Calculated properties

DFT (LDA) predicts that InCsAs in C2/m has a computed band gap of 0.42 eV.
HISS gives SnPbS2 in Amm2 a computed band gap of 1.20 eV. In the lab, SnPbS2 (Pnma) shows an optical gap of 1.05 eV.